Calculated properties

| Formula | Symmetry | Theory | Remark | Heat of formation [eV/atom] |
|---|---|---|---|---|
| IrCoGe2 | P21 | PBEsol | - | -0.2 |
| PtZrSi2 | Pmma | PBE | doubtful: it includes the strain energy of another functional's geometry | -0.6 |